{"formula": "monoclinic zirconium tetrachloride", "sg": "P2/c", "xc": "LDA", "remark": "doubtful", "hole mass (harmonic mean over directions) [m_e]": 1.237}
{"formula": "germanium arsenide", "case": "ultrathin sheet", "xc": "WC", "hole mass (harmonic mean over directions) [m_e]": 0.757}
{"formula": "orthorhombic ordered Sn0.5Si0.5O2", "sg": "C2221", "xc": "PBEsol", "remark": "doubtful", "hole mass (harmonic mean over directions) [m_e]": 4.046}
{"formula": "monoclinic HfIn2SiO7", "sg": "Cm", "xc": "PBE", "remark": "doubtful", "hole mass (harmonic mean over directions) [m_e]": 3.094}
{"formula": "trigonal SnGe2Se2Te", "sg": "P3m1", "xc": "optB88-vdW", "remark": "doubtful", "hole mass (harmonic mean over directions) [m_e]": 0.241}
{"formula": "triclinic Mo2WCrO12", "sg": "P1", "xc": "PBEsol", "remark": "doubtful", "hole mass (harmonic mean over directions) [m_e]": 1.697}
{"formula": "orthorhombic BiLi9Sb2", "sg": "Immm", "xc": "r²SCAN", "hole mass (harmonic mean over directions) [m_e]": 0.276, "highest zone-centre vibration of the computed cell [cm⁻¹]": 400.4, "energy of mixing from Li3Bi and Li3Sb in the Fm-3m structure [meV/atom]": 1.250}
{"formula": "WMoS2Se2", "sg": "Pm", "case": "sheet, 2 layers", "xc": "PBE+D3(BJ)", "hole mass (harmonic mean over directions) [m_e]": 1.177}
{"formula": "tetragonal Sn4Sr2PbBaO12", "sg": "I4/mmm", "xc": "mBJ", "remark": "doubtful", "hole mass (harmonic mean over directions) [m_e]": 1.412}
{"formula": "monoclinic ordered WS0.5Se1.5", "sg": "P21/m", "xc": "PBE+D3(BJ)", "hole mass (harmonic mean over directions) [m_e]": 0.814}
{"formula": "monoclinic ZrHf2S2Se4", "sg": "Cm", "case": "ultrathin sheet, 2-layer", "xc": "rev-vdW-DF2", "hole mass (harmonic mean over directions) [m_e]": 0.187}
{"formula": "orthorhombic Zn2Cd2Te3Se", "sg": "Fmm2", "xc": "PBE+D3", "hole mass (harmonic mean over directions) [m_e]": 0.147}
{"formula": "monoclinic Au2RbCs5Ge8", "sg": "Pm", "xc": "PBEsol", "remark": "doubtful", "hole mass (harmonic mean over directions) [m_e]": 0.443}
{"formula": "monoclinic In6P2As3Sb", "sg": "Cm", "xc": "r²SCAN", "remark": "doubtful: the gap is so narrow that the bands may be inverted", "hole mass (harmonic mean over directions) [m_e]": 0.063}
{"formula": "monoclinic ordered Si0.25Ge0.75O2", "sg": "C2", "xc": "PBEsol", "hole mass (harmonic mean over directions) [m_e]": 2.724, "energy of mixing from SiO2 and GeO2 in the P41212 structure [meV/atom]": 7.198}
{"formula": "monoclinic Mo2WS2Se4", "sg": "Cm", "case": "ultrathin sheet, 2-layer", "xc": "optB88-vdW", "hole mass (harmonic mean over directions) [m_e]": 1.182}
{"formula": "W2S3Se", "sg": "Cm", "xc": "PBE", "hole mass (harmonic mean over directions) [m_e]": 0.665}
{"formula": "triclinic Rb4B4Se9S3", "sg": "P1", "xc": "LDA", "hole mass (harmonic mean over directions) [m_e]": 0.954, "energy of mixing from RbBSe3 and RbBS3 in the P21/c structure [meV/atom]": 1.371}
{"formula": "tetragonal TiHfSr2O6", "sg": "I4/m", "xc": "PBE", "hole mass (harmonic mean over directions) [m_e]": 1.909}
{"formula": "monoclinic AlIn2ScN4", "sg": "Cm", "xc": "PBEsol", "remark": "doubtful", "hole mass (harmonic mean over directions) [m_e]": 1.198}
{"formula": "rhombohedral ZnCd3Te3Se", "sg": "R3m", "xc": "PBE+D3(BJ)", "hole mass (harmonic mean over directions) [m_e]": 0.181}
{"formula": "As2S3", "sg": "P-1", "xc": "PBEsol+D3(BJ)", "hole mass (harmonic mean over directions) [m_e]": 1.163}
{"formula": "3R-molybdenum disulfide", "case": "ultrathin sheet, 2-layer", "xc": "non-SCC DFTB+LJ (tight binding)", "hole mass (harmonic mean over directions) [m_e]": 0.670}
{"formula": "AuBr", "sg": "P42/ncm", "case": "sheet, 3 layers", "xc": "revTPSS", "remark": "doubtful", "hole mass (harmonic mean over directions) [m_e]": 0.435}